{"compound": "W(110), with half a layer of O in threefold hollows (2×1)", "system": "tricarbonyl(trimethylenemethane)ruthenium adsorbed on a full inhibitor layer of aniline (bound by aniline → C6H6N* + ½ H2; 3.5 per nm²), 1.70 nm² cell", "method": "r2SCAN+rVV10", "remark": "not checked against measurements", "molecular adsorption energy (negative if bound) [eV]": -0.47}
{"compound": "a-HfO₂ with 6.7 F/nm²", "system": "reaction F* + MoO2Cl2 → MoO2FCl2* (bound by one of its O in the place of that F), 1.19 nm² supercell, gas pressure 10 Pa", "method": "transition-state theory on rev-vdW-DF2//r2SCAN+rVV10", "remark": "this method missed its lab check on sticking probabilities; a lower path may exist; includes a rearrangement of the surface; one patch of a glass that a learned potential made; the slab has a lower form; with estimated vibrations", "log10 of the rate constant of the reaction from the adsorbed state in s⁻¹ (250 °C)": 2.0}
{"compound": "bare Pnma-NiSi(010) (b < a, c)", "system": "reaction Ru(EtCp)2 → Ru(EtCp)* + EtCp* (Ru(EtCp)2 = bis(ethylcyclopentadienyl)ruthenium) at a full inhibitor layer of butanethiol (bound by BuSH → C4H9S* + H*; 4.4 per nm²), 1.13 nm² supercell", "method": "optB88-vdW//r2SCAN+rVV10", "remark": "not checked against measurements; a structure isn't fully relaxed; a surface atom is drawn up, over an unknown barrier; from a constrained structure, not a true saddle; other bonds change too; the inhibitors move aside, over an unknown barrier; the slab has a lower form", "transition-state energy (relative to the separated reactants) [eV]": 5.23, "activation barrier (from the adsorbed state) [eV]": 6.29, "shift of the transition-state energy by the inhibitor (inhibited less uninhibited surface, each at its best site) [eV]": 6.85}
{"compound": "bare Ru(0001)", "system": "reaction Ru(acac)2(CO)2 → Ru(acac)(CO)2* + acac* (Ru(acac)2(CO)2 = bis(acetylacetonato)dicarbonylruthenium) at a full inhibitor layer of acetic acid (bound by AcOH → C2H3O2* + ½ H2; 7.6 per nm²), 1.57 nm² cell, gas at 10 Pa", "method": "transition-state theory on rev-vdW-DF2//r2SCAN+rVV10", "remark": "not checked against measurements; a surface atom is drawn up, over an unknown barrier; from a constrained structure, not a true saddle; with estimated vibrations", "log10 of the rate constant of the reaction from the adsorbed state in s⁻¹ (250 °C)": -60.3}
{"compound": "methylated amorphous SiO2 (a model of SiOCH), with 2.8 Si-CH3 and 1.4 OH per nm²", "system": "reaction O-H* + TiI4 → O-TiI3* + HI at a full inhibitor layer of (dimethylamino)trimethylsilane (bound by SiMe3(NMe2) + H* → SiC3H9* + C2H7N; 0.7 per nm²), 1.45 nm² cell", "method": "r2SCAN+rVV10", "remark": "not checked against measurements; one patch of a glass that a learned potential made; the slab may have a lower form", "transition-state energy (relative to the separated reactants) [eV]": 0.50, "activation barrier (from the adsorbed state) [eV]": 1.10, "shift of the transition-state energy by the inhibitor (inhibited less uninhibited surface, each at its best site) [eV]": 0.60, "reaction energy (from the separated reactants to the adsorbed products) [eV]": 0.01, "reaction energy (from the separated reactants to the separated products) [eV]": 0.37}
{"compound": "bare Cu(111) slab", "system": "reaction HfCl4 → HfCl3* + Cl* at a full inhibitor layer of CF3C2H4SH (bound by CF3C2H4SH → C3H4SF3* + ½ H2; 6.1 per nm²), less one molecule per cell,, 1.48 nm² supercell, gas pressure 10 Pa", "method": "transition-state theory on optB88-vdW//r2SCAN+rVV10", "remark": "not checked against measurements; the inhibitors move aside, over an unknown barrier; the reference layer relaxed to a lower form; the top may be a constrained point on the way into the layer; with estimated vibrations", "log10 of the rate constant of the reaction from the adsorbed state in s⁻¹ (250 °C)": -5.4}
{"compound": "bare TiN(100) slab", "system": "full inhibitor layer of 2,2,6,6-tetramethyl-3,5-heptanedione (enol) (bound by Hthd → C11H19O2* + ½ H2), surface cell area 1.78 nm², 1.7 molecules nm⁻²", "method": "r2SCAN+rVV10", "remark": "this method missed its lab check on layers' densities and losses", "mean reaction energy per molecule [eV]": -2.65}
{"compound": "bare Mo(110) slab", "system": "reaction C2F3O* → CF3* + CO* at a full inhibitor layer of CF3COOH (bound by CF3COOH → C2OF3* + O* + ½ H2; 3.9 per nm²), 1.54 nm² supercell", "method": "transition-state theory on rev-vdW-DF2//r2SCAN+rVV10", "remark": "r2SCAN+rVV10 missed its lab check on layers' densities and losses; faster ways of decomposing weren't searched; the product can fall back, so it assumes a further step that takes 1 s; the products may lie far above their lowest places; with estimated vibrations", "log10 of the net rate per site in s⁻¹, ignoring competing reactions (150 °C)": -15.9}
{"compound": "NH₂- and H-passivated Si(100)-(2×1) with one of each on every dimer and the NH₂ groups lined up on a single side of the row", "system": "reaction [C4H9S]* + MoO2Cl2 → Cl* + [C4H9S]MoO2Cl at a full inhibitor layer of butanethiol (bound by BuSH + NH2* → C4H9S* + NH3; 3.4 per nm²), less one molecule per cell,, 1.18 nm² supercell", "method": "r2SCAN+rVV10", "reacting Mo-S distance at the transition state [Å]": 2.49, "reacting Cl-Si distance at the transition state [Å]": 2.24, "reacting Mo-Cl distance at the transition state [Å]": 2.72, "reacting S-Si distance at the transition state [Å]": 2.85}